| formula | case | theory | remark | result |
|---|---|---|---|---|
| Ni_5 on hydroxylated monoclinic HfO₂(1̄11), terminal OH density 2.3 nm⁻², bridging OH density 2.3 nm⁻² | lowest form found, unreacted with the surface | r2SCAN+rVV10 | this method missed its lab check | E_b = [n E_adatom/slab − E_cluster/slab − (n − 1) E_slab]/n 0.41 eV; binding energy of one atom to the rest of the adsorbed cluster, relative to an isolated adatom (positive if bound) 0.64 eV; E/atom above the bulk metal 1.69 eV; E_b/n relative to isolated gas-phase atoms (positive = bound) 3.16 eV |
| cluster of 3 Bi atoms on the bare TaC(100) surface | lowest form found, unreacted with the surface | r2SCAN+rVV10 | this method missed its lab check | E_b = [n E_adatom/slab − E_cluster/slab − (n − 1) E_slab]/n -0.24 eV; binding energy of one atom to the rest of the adsorbed cluster, relative to an isolated adatom (positive if bound) -0.39 eV; E_b/n relative to isolated gas-phase atoms (positive = bound) 2.68 eV |
| In_5/β-Si₃N₄(101̄0), NH₂ density 4.5 nm⁻², NH density 4.5 nm⁻² | lowest form found, unreacted with the surface | PBEsol | the same calculation in r2SCAN+rVV10 missed its lab check | E_b = [n E_adatom/slab − E_cluster/slab − (n − 1) E_slab]/n 1.01 eV; E_b/n relative to isolated gas-phase atoms (positive = bound) 1.77 eV; fragmentation energy, N → 3 + 2 atoms, both fragments adsorbed 1.88 eV |
| 2-atom Sn cluster on the Pt(111) surface | lowest form found, unreacted with the surface | r2SCAN+rVV10 | this method missed its lab check; the program warned about an electronic state | E_b = [n E_adatom/slab − E_cluster/slab − (n − 1) E_slab]/n -0.11 eV; binding energy of one atom to the rest of the adsorbed cluster, relative to an isolated adatom (positive if bound) -0.23 eV; E_b/n relative to isolated gas-phase atoms (positive = bound) 5.33 eV |